Rh2NiAl4 (R-3m), -3% biaxial strain in the (0001) plane
functional: r2SCAN
ε_zz (z normal to the (0001) plane): 2.796 %

Na2CdGeSe3Te (Cm), on the lattice of Ag2CdGeSe3Te
functional: HSE06
calculated band gap E_g: 1.76 eV

NiWO4 (P2/c)
functional: r2SCAN
E_onset (α = 10 μm⁻¹): 3.008 eV
R(589 nm): 23.00 %
refractive index at 589 nm: 2.841
extinction coefficient at 589 nm: 0.071
refractive index at 193 nm: 1.723
extinction coefficient at 193 nm: 1.242

RbNdS₂ (rubidium neodymium sulfide) (R3̄m, rhombohedral)
functional: HSE06
remark: doubtful: the run may have ended in a false, metastable or unconverged electronic or spin state
largest on-site spin moment: 2.836 μ_B

ZrSeS (P-4m2), -0.5% uniaxial strain along [100]
functional: r2SCAN
average volume per atom: 25.2 Å³/atom

TiHf₂VO₈ (titanium hafnium vanadium oxide) (C222, orthorhombic), in the TiHf₂NbO₈ lattice
functional: HSEsol
largest on-site spin moment: 0.900 μ_B

SnGeSe2 (Pm), +1.5% uniaxial strain along [010]
functional: rev-vdW-DF2
direction-averaged hole mass m_h (harmonic mean): 0.360 m_0
E(ε) − E(0): 0.805 meV atom⁻¹
σ (uniaxial, tension positive): 0.680 GPa

Br (C2/m, monoclinic)
functional: HISS
calculated band gap E_g: 2.00 eV